Computed values

| Compound | Symmetry | Theory | Remark | Energy of mixing from CdPtSi and CdPtGe in the Pnma structure [meV/atom] |
|---|---|---|---|---|
| Cd2Pt2SiGe | Pmc21 | WC | doubtful: it includes the strain energy of another functional's geometry | 0.127 |
| Cd4Pt4SiGe3 | Pm | WC | doubtful: it includes the strain energy of another functional's geometry | -1.050 |